Simulation summary

With rVV10, we obtain for a freestanding sheet of tetragonal PbO (space group P4/nmm) (2 monolayers) a mean nearest-neighbour (NN) spacing of 2.361 Å, a geometric thickness (center to center of the outermost atoms) of 7.497 Å and an average interlayer distance d of 5.081 Å.